Simulation summary

Compound & Symmetry & Case & Method & Electron work function [eV] \\
\hline
MnCo2Ni & Pmm2 & (110) surface, 6.1 Å film & PBE & 4.7 \\